DFT results

symmetric [1-210] tilt GB on the (30-32) plane in hcp Ti by RPBE (remark: the same calculation in r2SCAN missed its lab check; may depend on the cell's size) -> grain boundary energy 0.585 J/m²
asymmetric 52.2° grain boundary (3 -4 0)/(2 -11 10) (Σ75) in fcc Al by r²SCAN (remark: not checked against measurements) -> grain boundary energy 0.65 J/m²
Σ43 (556)[1-10] symmetric tilt grain boundary in bcc Mo by RPBE (remark: the same calculation in r2SCAN missed its lab check) -> grain boundary energy 1.849 J/m²
CsCl-type RuAl with a Σ33 (714)[11-2] symmetric tilt grain boundary by PBEsol (remark: not checked against measurements) -> grain boundary energy 1.764 J/m²
the (11-21)[1-100] symmetric tilt grain boundary in hcp Hf by RPBE (remark: the same calculation in r2SCAN missed its lab check) -> grain boundary energy 0.380 J/m²
the Σ17 (530)[001] symmetric tilt grain boundary in bcc Fe by r²SCAN (remark: this method missed its lab check; r2SCAN probably overstates its magnetism) -> grain boundary energy 1.345 J/m², ΔV/A 0.33 Å
asymmetric 52.2° grain boundary (5 -11 3)/(-5 -9 7) (Σ31) in CsCl-type RhAl by r²SCAN (remark: not checked against measurements; may depend on the cell's size) -> grain boundary energy 1.71 J/m²
the asymmetric 35.4° grain boundary (1 -4 1)/(-11 -4 5) (Σ27) in fcc Au by PBEsol (remark: not checked against measurements; sensitive to the k-points) -> grain boundary energy 0.6 J/m²
the Σ33 (225)[1-10] symmetric tilt grain boundary in fcc Ir by RPBE (remark: the same calculation in r2SCAN missed its lab check) -> grain boundary energy 1.167 J/m²
the (10-11)[1-210] symmetric tilt grain boundary in AlB2-type TiB2 by r²SCAN (remark: not checked against measurements) -> grain boundary energy 2.985 J/m², ΔV/A 0.22 Å
Σ17 [001] symmetric tilt grain boundary on the (530) plane of rocksalt MgO by PBEsol (remark: not checked against measurements; a lower structure may exist) -> grain boundary energy 1.812 J/m²
Σ43 (335)[1-10] symmetric tilt grain boundary in fcc Cu by r²SCAN (remark: this method missed its lab check) -> grain boundary energy 0.699 J/m², ΔV/A 0.10 Å
(20-23)-twin boundary in WC-prototype TaN by RPBE (remark: not checked against measurements; a lower structure may exist) -> grain boundary energy 2.000 J/m²
asymmetric 48.9° grain boundary (1 -4 0)/(-10 -2 7) (Σ51) in CsCl-type IrAl by PBEsol (remark: not checked against measurements) -> grain boundary energy 1.65 J/m²
asymmetric 51.7° grain boundary (6 -8 5)/(2 0 -1) (Σ25) in fluorite CoSi2 by PBEsol (remark: not checked against measurements; may depend on the cell's size) -> grain boundary energy 1.21 J/m²
the (100) twin boundary in monoclinic HfO2 by r²SCAN (remark: not checked against measurements) -> grain boundary energy 0.073 J/m², ΔV/A 0.02 Å
the Σ15 (5-12)[11-2] symmetric tilt grain boundary in CsCl-type NiAl by RPBE (remark: not checked against measurements) -> grain boundary energy 1.051 J/m²
the Σ49 (9-14)[11-2] symmetric tilt grain boundary in bcc W by PBEsol (remark: the same calculation in r2SCAN missed its lab check) -> grain boundary energy 2.878 J/m²
the Σ5 (310)[001] symmetric tilt grain boundary in L12 Al3Sc by r²SCAN (remark: not checked against measurements) -> grain boundary energy 0.948 J/m², ΔV/A 0.36 Å
C11b-MoSi2 (212) twin by r²SCAN (remark: not checked against measurements) -> grain boundary energy 2.104 J/m², ΔV/A 0.25 Å
(42-63) twin boundary of hexagonal close-packed Ru by PBEsol (remark: the same calculation in r2SCAN missed its lab check) -> grain boundary energy 2.238 J/m²
the (213) twin boundary in C11b WSi2 by RPBE (remark: not checked against measurements) -> grain boundary energy 0.941 J/m²
the asymmetric 73° grain boundary (1 0 -1)/(2 -1 -9) in D023 Al3Zr by r²SCAN (remark: not checked against measurements) -> grain boundary energy 1.16 J/m²
the Σ13 (320)[001] symmetric tilt grain boundary in fcc Rh by r²SCAN (remark: this method missed its lab check) -> grain boundary energy 1.545 J/m², ΔV/A 0.32 Å